Computed values

MoNbS4Se4W2 (P-6m2) was studied in GGA-PBE, where its density of states within about 0.4 eV of the Fermi level equals 0.230 states/eV per atom.

C2Ge2HfSi3 (P3m1) was studied in PET-OMAD-S (machine-learned potential) (remark: doubtful: it includes the strain energy of another functional's geometry), where its formation energy equals 0.10 eV/atom.